{"compound": "Ag1 O2 Sr1", "space_group": "P4/mmm, No. 123", "method": "r2SCAN+rVV10", "density ρ [g cm⁻³]": 6.47, "E_hull (compound itself excluded from the hull) [meV per atom]": -8, "cohesive energy [eV/atom]": 4.42, "DOS at the Fermi level [per eV per atom]": 0.15}
{"compound": "Sb1 Te3 Tl3", "space_group": "R3m, No. 160", "method": "r2SCAN+rVV10", "magnetic moment per atom [Bohr magnetons per atom]": 0.00}
{"compound": "As2 Ga2 O7 Sr1", "space_group": "R32, No. 155", "method": "GW (G0W0 from r2SCAN)", "theoretical electronic band gap [eV]": 6.70}
{"compound": "Al1 C2 Cs1 O6", "space_group": "R3̄m, No. 166", "method": "HSE", "remark": "without LO-TO splitting", "top zone-centre optical mode [cm-1]": 1502}
{"compound": "thortveitite-type Mg2As2O7", "space_group": "C2/m", "method": "the Bethe-Salpeter equation (on r2SCAN's bands)", "Bethe-Salpeter binding energy Eb of the first singlet exciton [eV]": 0.765, "E(first bright exciton) − E(S1) [meV]": 0.000, "total oscillator strength of the first bright excitonic transition [per nm³]": 1.27, "oscillator strength f of the lowest-energy bright exciton, maximized over light polarization [per nm³]": 3.8}
{"compound": "As1 Ba1 Cu2 Ge1", "space_group": "I4mm, No. 107", "method": "GGA-PBEsol", "ρ(300 K) for 8 nm × 8 nm wire [micro-ohm cm]": 53.1}
{"compound": "Ca1 Li2 S4 Sn1", "space_group": "I4̄2m, No. 121", "method": "GGA-PBEsol", "formation energy per atom [eV/atom]": -1.21}
{"compound": "Co1 Cu1 O6 Sm2", "space_group": "R3̄, No. 148", "method": "r²SCAN", "remark": "4f moments left out", "magnetic moment per atom [Bohr magnetons per atom]": 0.20}